Task: estimate the r²SCAN result for LaCu2Si2 [I4/mmm] (remark: not checked against measurements).
Answer: Si s contribution to the projected density of states at the Fermi level 3 %, Si p contribution to the projected density of states at the Fermi level 39 % and percentage Si d character of the projected density of states at the Fermi level 1 %